DFT results

Cu4Ge3SiO12 (space group Pmm2) was studied in r²SCAN+rVV10, where its me* equals 4.10 m₀.
CaZrSiO5 (space group C2/c) was studied in r2SCAN meta-GGA, where its me* equals 1.20 m₀.
Within r²SCAN+U, Sr2AlVO5 (space group Ima2) is found to have a me* of 1.10 m₀.
TlCoZrS3 (space group P21/m) was studied in r2SCAN meta-GGA, where its me* equals 0.93 m₀.
Within r²SCAN+rVV10, C10H8CaCuO11 (space group C2/c) is found to have a me* of 12.00 m₀.
Within r2SCAN meta-GGA, Ba5Ru2O9Br2 (space group P63/mmc) is found to have a me* of 3.80 m₀.
Within r²SCAN+rVV10, C14H9ClN2O2 (space group P21) is found to have a me* of 14.00 m₀.
Within r²SCAN+rVV10, Na3La2NdTe6 (space group C2/m) is found to have a me* of 0.49 m₀.
BaCa2WN4 (space group Pmn21) was studied in r2SCAN meta-GGA, where its me* equals 1.40 m₀.
Within r²SCAN+rVV10, Sr2ZnAsP (space group Cmc21) is found to have a me* of 0.24 m₀.
PbCdMnF6 (space group P-31c) was studied in r²SCAN+U, where its me* equals 0.68 m₀.
Within r²SCAN+rVV10, Ba2AgO2Br (space group R-3m) is found to have a me* of 1.10 m₀.